[PBEsol on rescaled r²SCAN geometries] dinickel silicide in Pnma, No. 62, interstitial carbon (Cᵢ) diffusion (remark: not checked against measurements): diffusion barrier along [010] without ZPE correction = 0.85 eV, migration energy E_m along [010] including r2SCAN ZPE = 0.81 eV